crystal	symmetry	theory	result
Al$_4$Ni$_{13}$Sb$_2$Si$_2$O$_{28}$	C2/m	r2SCAN+U shifted to the HSE06 gap	n$_∞$ 1.89; high-frequency dielectric constant ε$_∞$ 3.59; n(589 nm) 1.93; long-wavelength birefringence 0.033; optical birefringence at 589 nm 0.035; Abbe number 34
CrCoCuO$_4$	P4$_1$22	r2SCAN+U shifted to the HSE06 gap	n$_∞$ 2.53; high-frequency dielectric constant ε$_∞$ 6.40; n(589 nm) 3.00; long-wavelength birefringence 0.006; optical birefringence at 589 nm 0.088; direct absorption onset at α = 1 μm⁻¹ 2.25 eV